Benchmark for stannite-type Ag2ZnGeS4

Lattice constant c
- calculated, HSE06: 12.12 Å
- calculated, r2SCAN: 12.12 Å
- lab: 10.343 Å (tetragonal)

Band gap
- calculated, rev-vdW-DF2: 0.34 eV
- calculated, HSE06: 1.73 eV
- calculated, PBEsol: 0.46 eV
- calculated, HSE06@PBE: 1.66 eV
- calculated, BEEF-vdW: 0.62 eV
- calculated, DD-RSH-CAM with spin-orbit coupling: 2.17 eV
- calculated, HSEsol: 1.62 eV
- calculated, LDA: 0.41 eV
- calculated, mBJ: 1.66 eV
- calculated, r2SCAN+D3(BJ)-ATM: 1.04 eV
- calculated, SG4: 0.57 eV
- calculated, r2SCAN50: 4.53 eV
- calculated, r2SCAN: 1.01 eV
- calculated, PBE: 0.49 eV
- lab: 2.5 eV (tetragonal)

Lattice constant a
- calculated, HSE06: 5.361 Å
- calculated, r2SCAN: 5.321 Å
- lab: 5.75 Å (tetragonal)
- lab: 5.746 Å (Cu2FeSnS4 type, powder XRD)